Computed values

formula & space group & system & theory & remark & electron affinity [eV] & experiment \\
\hline
SO6I2 & C2/c & sheet, 2 layers & HSE06@PBE & - & 4.97 & - \\
Zn3SSe2 & P3m1 & (11-20) surface, 8.0 Å film & PBE+D4 & - & 3.81 & - \\
SnZnSSe & R3m & sheet, 2 layers & rVV10 & doubtful & 4.11 & - \\
CsNC & Amm2, no. 38 & (010) slab, 17.2 Å thick film & r²SCAN & - & 1.23 & - \\
indium gallium arsenide (InGa$_2$As$_3$) & Imm2, no. 44 & (100) slab, 4.1 Å thick film & GGA-PBEsol & - & 3.67 & - \\
CsICl$_2$ & R$\bar{3}$m, no. 166 & (10$\bar{1}$0) slab, 3.6 Å thick film & HSE06@PBE & - & 3.34 & - \\
cesium bismuth fluoride (CsBiF$_6$) & - & (11$\bar{2}$0)-oriented film, ≈8 Å thick, F → H substitution at the outermost F sites & GGA-PBEsol & - & 4.36 & - \\
PbSbO$_2$Br & I4mm, no. 107 & (100) slab, 5.9 Å thick film & GGA-PBE & - & 4.11 & - \\
lead cadmium selenide (Pb$_3$Cd$_2$Se$_5$) & C2/m, no. 12 & (010) slab, 6.0 Å thick film & GGA-PBEsol & - & 3.65 & - \\
Zn4S2SeTe & Cm & (010) surface, 10.1 Å film & LDA & - & 3.97 & - \\
high-temperature clinoenstatite (MgSiO$_3$) & - & (001) slab, 9.9 Å thick film & revPBE & - & 3.00 & - \\
Sb$_2$Se$_3$ & Pnma, no. 62 & two-dimensional crystal, N = 2 layers & HSE06@PBE & - & 4.03 & Sb2Se3 (Pnma): electron affinity 4.15 eV \\
Ga$_2$PAs & - & (100)-oriented film, ~8 Å thick ({11-20} of the parent hexagonal lattice), outermost As replaced by Sb & HSE06@PBE & - & 3.52 & - \\
MnBi$_2$Se$_2$Te$_2$ & R$\bar{3}$m, no. 166 & two-dimensional crystal, 1L & PBE+D3(BJ) & - & 4.55 & - \\
Cs2S3 & Cmc21 & (100) surface, 3.9 Å film & vdW-DF-C09 & - & 2.15 & - \\
GeSi2 & C2/c & (001) surface, 12.9 Å film, hydrogen-capped & GGA-PBE & - & 3.76 & - \\